Compound, System, Functional, Bader charge of the Se atom in charge state +6 [e], Bader charge of the Se atom in charge state +5 [e], Bader charge of the Se atom in charge state +4 [e], Bader charge of the Se atom in charge state +1 [e], Bader charge of the Se atom in charge state 0 [e], Bader charge of the Se atom in charge state -2 [e]
hafnon (hafnium silicate), Se(O), DFT-r2SCAN, 2.05, 1.51, 0.98, -0.68, -1.20, -1.06